compound & space group & theory & result \\
\hline
Sc(SO₄)Cl & P4/nmm & r²SCAN & m_e* (∥ ab) 5.2 m0; electron mass parallel to the c-axis 0.93 m0 \\
CaAgSn₃ & Cm & r²SCAN & minimum silver–tin bond distance d_min 2.69 angstrom; shortest Sn–Sn bond length 2.94 angstrom; minimum calcium–silver bond distance d_min 3.34 angstrom \\